First-principles data

Ge3Sn8C (P3m1) by WC → calculated band gap 0.00 eV
HfSn2F8 (C2/m), -0.75% biaxial strain in the (001) plane by GW (G0W0 from HSE06) → calculated band gap 6.83 eV
WMo3S4Se2Te2 (P3m1), P3m1 order with 8% unlike pairs by PBEsol+DMFT → calculated band gap 0.00 eV
POCl3 (Pmn21), at 3 GPa by evGW@r²SCAN → calculated band gap 8.97 eV
Zr6O3N (R3) by DFT (PBEsol) → calculated band gap 0.00 eV
C10Br22 (P-1), -0.8% biaxial strain in the (100) plane by HSE06+D3(BJ) → calculated band gap 0.00 eV
ordered BaZn0.5Cd0.5 (Imm2) by hybrid DFT (HSE06) → calculated band gap 0.00 eV
MgSiO3 post-perovskite (Cmcm), +2.4% uniaxial strain along [100] by DFT (LDA) → calculated band gap 4.66 eV; vs measured: unstrained MgSiO3 (enstatite, Pbca): band gap = 8.8 eV (300 K, normal-incidence specular reflectance)